Crystal & Symmetry & Functional & Static dielectric constant ε$_{0}$ \\
\hline
MgP2 & Pna21 & r2SCAN & 8.5 \\